According to PBEsol on r2SCAN+rVV10 geometries, the Ruddlesden–Popper (RP) compound Ba$_3$Ti$_2$O$_7$ ((001) film at +2% biaxial strain, space group Fmm2, the ideal Ruddlesden-Popper cell's axes a ≤ b) (remark: not checked against measurements) has a mean Z*$_{aa}$(O) of -2.75 e, a mean O BEC along b of -2.75 e and a mean Born effective charge Z*$_{cc}$ of O of -2.82 e.